formula; symmetry; system; theory; remark; net spin moment [μ_B/atom]
CaMnCl₄ (calcium manganese chloride); P2/m, No. 10; -; LDA+U; -; 0.83
Ti3MoRu3Co; P4mm; +3% biaxial strain in the (100) plane; HSE; -; 0.31
NiPtO₃ (nickel platinum oxide); R-3, No. 148; -; r²SCAN; -; 0.00
Ir-Co-Rh compound Ir₃Co₄Rh; P4mm, No. 99; at 6 gigapascals; optB88-vdW; -; 0.72
Zr-Fe-Ni compound Zr₂Fe₃Ni; R-3m, No. 166; -; BEEF-vdW; not the ground state; 0.66
Fe-Sn-Al compound Fe₇SnAl₄; P-3m1, No. 164; -; HSE; -; 1.53
Nb-Co compound Nb₈Co; Fmmm, No. 69; at 4 gigapascals; HSE; -; 0.06
VTiSe₃Te; Cm, No. 8; -; rev-vdW-DF2; -; 0.19